Calculated properties

Lu5YN4 (space group R-3m, rhombohedral) / r2SCAN meta-GGA / V/N 16.7 Å^3/atom
MgCu2Ge (space group Cmcm, orthorhombic) / GGA-PBEsol / minimum eigenvalue of the electron-phonon resistivity tensor ρe-ph at room temperature 7.43 micro-ohm cm / maximum-to-minimum directional resistivity ratio 3.53 / ρph(77 K) from Ziman's resistivity formula 2.03 micro-ohm cm / temperature coefficient of the phonon-limited resistivity at room temperature 0.354 % per K / electron momentum relaxation time at room temperature (Drude model) 12.0 fs / Drude plasma frequency ωp from PBEsol 6.06 eV
GaAlSi2As2 (space group P3m1), (01-18) surface / r2SCAN+rVV10 (remark: may be polar) / specific surface energy 1.16 J/m2
MoOs3Al2 (space group P-3m1, trigonal) / r2SCAN+rVV10 / V/N 14.0 Å^3/atom